Simulation summary

ordered Na1.5Li0.5O (P-4m2, No. 115) | DD-PBE0 | calculated direct band gap: 5.275 eV
ordered Na0.25Li0.75Cl0.5I0.5 (C2, No. 5) | DD-RSH-CAM+SOC | calculated direct band gap: 6.708 eV